| Compound | Space group | System | Theory | E<sub>vac</sub> − E<sub>CBM</sub> [eV] |
|---|---|---|---|---|
| AuNbS<sub>3</sub> | P2<sub>1</sub>/m | two-dimensional structure, 1-layer | TASK | 5.17 |
| CuAsSe<sub>2</sub> | Pnma | two-dimensional structure, 1-layer | TASK | 4.19 |